amorphous oxide of In and Zn in the atomic ratio 2:1, In atom (bonded to 5 O; 3.75 Å from the defect) at an O vacancy with one H 2.5 Å away (charge -1; as H on metal; the missing O was bonded to 4 In; the metals nearest to the vacant site are In at 1.6 Å, In at 1.9 Å, In at 2.4 Å, In at 2.6 Å and Zn at 3.6 Å)
functional: LAK on r2SCAN geometries
remark: such values missed their lab check, which had only other elements; a learned potential made the glass; it may ionize in a larger cell; metals trap two of the electrons, and in HSE06 such forms are almost never as stable as charge +1; the sign means little, as η is near 1
¹¹⁵In nuclear quadrupole coupling constant (C_Q): 161 MHz

amorphous oxide of In and Ga in the atomic ratio 2:1, In atom (bonded to 5 O and 1 H; to 7 O without the defect; 2.44 Å from the defect) at an O vacancy holding one H (charge +1; as H on metal; the missing O was bonded to 1 In and 2 Ga; nearest metals Ga at 1.9 Å, Ga at 2.5 Å, In at 2.6 Å, In at 2.9 Å and Ga at 3.6 Å)
functional: HSE06 on r2SCAN geometries
remark: such values missed their lab check, which had only other elements; a learned potential made the glass
¹¹⁵In nuclear quadrupole coupling constant (C_Q): 264 MHz

amorphous oxide of In and Zn in the atomic ratio 5:1, In atom (bonded to 5 O; 3.51 Å from the defect) at an O vacancy holding two H (charge 0; as two H on metals; the missing O was bonded to 2 In and 1 Zn; nearest metals Zn at 2.0 Å, In at 2.2 Å, In at 2.5 Å, Zn at 2.7 Å and In at 3.5 Å)
functional: LAK on r2SCAN geometries
remark: such values missed their lab check, which had only other elements; a learned potential made the glass; includes a lasting rearrangement of the glass
¹¹⁵In nuclear quadrupole coupling constant (C_Q): -175 MHz

amorphous phase of In-Ga-Zn-O with 3:2:1 cation stoichiometry, In atom (bonded to 6 O; 2.64 Å from the defect) at interstitial H (charge +1; as a hydroxyl; nearest metals Ga at 2.5 Å, In at 2.6 Å, In at 2.7 Å, In at 2.8 Å and In at 2.8 Å)
functional: HSE06 on r2SCAN geometries
remark: such values missed their lab check, which had only other elements; a learned potential made the glass
¹¹⁵In nuclear quadrupole coupling constant (C_Q): 245 MHz